DFT results

Compound  Space group  Theory  Formation energy [eV/atom]
ordered Hf0.5Zr0.5SiSe4  C222, no. 21  r²SCAN  -0.7